DFT results

Compound  System  Method  Remark  Reaction energy, ΔE [eV]
near-interface Ge dangling bond with three Ge back-bonds at HfO2/Ge(001)  0.7 Å into the Ge from interface 2, the lower (001) face of Ge against HfO2, total charge 0, reaction: among the atoms of Ge• + HCl, a step that breaks Ge-Ge, Hf-O and O-H and forms Ge-H and Hf-Cl  HISS  one path at one site in one model; an end point may not be fully relaxed; the path dips below its end; the products have a lower arrangement; not checked against measurements  2.09
a regular Hf-O bond near the interface of orthorhombic HfO2(100) on amorphous SiO2  0.6 Å into the orthorhombic HfO2 from interface 1, total charge 0, reaction: Hf-O + H2O → Hf-OH + H-O  r²SCAN  one path at one site in one model; not checked against measurements  0.27
a Si dangling bond (backed by three C) near the interface of nitrided SiO2 on the polar faces of 4H-SiC  0.7 Å into the 4H-SiC from interface 1, the Si face, (0001), of 4H-SiC against nitrided SiO2, total charge 0, reaction: Si• + H2S → Si-SH + H  r2SCAN+rVV10  one path at one site in one model; the bonds that change differ from those named; the end was held apart, and is no minimum; not checked against measurements  0.17
As atom with a dangling bond and two back bonds to Ga near the boundary between Al2O3 and As-terminated (001) GaAs  0.7 Å into the GaAs from interface 1, the upper As-terminated (001) face of GaAs against Al2O3, total charge 0, reaction: As-H + H′2 → As-H′ + HH′  HSE  one path at one site in one model; an end point may not be fully relaxed; the path dips below its start; not checked against measurements  -0.02